Simulation summary

Mg2Co3Ga (R-3m), neutral Ga-on-Co antisite, 24-atom cell, from the pure elements by TM (remark: doubtful: it includes the strain energy of another functional's geometry) -> E$_{f}$ -0.50 eV